Computed values

## Ba6PtNi in P-31c
r²SCAN results
computed Eg: 0.0 eV